Crystal, Symmetry, Functional, Lowest optical phonon at the zone centre (negative if imaginary) [cm⁻¹]
Sr2ZrPbO6, Fm-3m, DFT (PBEsol), -190.8
Hg6SSe5, No. 146, SevenNet-l3i5 (machine-learned potential), 21.34